AlTaTi2C2 (space group P6_3/mmc, hexagonal) by PBE → density of states N(E) averaged over approximately E_F ± 0.4 eV 0.347 states/eV per atom
Sn2SiGe (space group P2/m, monoclinic), superlattice with 1/1 periodicity by PW91 → density of states N(E) averaged over approximately E_F ± 0.4 eV 0.185 states/eV per atom
MoGeSi (space group Cmcm, orthorhombic) by LDA → ΔE_f -0.39 eV atom⁻¹
HfVO4 (space group P-421m), 2 + 2 superlattice by PBEsol → mean atomic volume 11.0 A^3/atom